Formula; Case; Method; Remark; Zr 3d5/2 CLS relative to the substrate component [eV]
hydroxylated monoclinic ZrO2(-111), with 4.5 bridging OH per nm²; "surface Zr atom (bonded to 7 O, and to O of the adsorbate; 1.2 Å below the adsorbate-free surface's top heavy atom) beside intact adsorbed RuCpEt(CO)2, coverage 0.75 per nm²"; HSE06 ΔSCF on r2SCAN+rVV10 geometries; "its lab check passed, but had no case like this; less sure for a transition metal in a compound"; 0.55